Computed values

DD-r2SCANH predicts that rhombohedral ordered K0.5Na0.5Cl (R-3m, #166) has a calculated energy gap of 8.9 eV.